DFT results

Cu3PSe2S2 [Pmn21, No. 31] by HSE06 with spin-orbit coupling where it matters, at 300 K -> m*_DOS,e (HSE06) 1.48 m₀
Na2B3C3 [P63/mcm, No. 193] by DFT (r2SCAN) -> calculated band gap E_g 0.00 eV
zirconium orthogermanate (ZrGeO4) [I41/a, No. 88] by MPB, on r²SCAN with the gap of HSE06 -> minimum wavelength for anomalous GVD in a waveguide 525 nm
(As2)(As4S4) [P-4m2, No. 115], (221)-oriented surface by r²SCAN+rVV10 (remark: perhaps lowered by a distortion) -> specific surface energy 0.08 J m-2
GaO(NO3) [Pca21] by r²SCAN+rVV10 -> mass density 3.55 g/cm3, formation energy with respect to competing phases 53 meV per atom, atomisation energy per atom 4.17 eV per atom
Cs2Al2GeTeO9 [P21/m, No. 11] by hybrid DFT (HSE06) -> mean atomic volume 15.5 Å³/atom
2H-molybdenum(IV) selenide [P63/mmc, No. 194] by rev-vdW-DF2 -> magnetic moment 0.00 μB per atom
InIrS3 [I41/amd, No. 141] by r²SCAN+rVV10 -> mean atomic volume 20.7 Å³/atom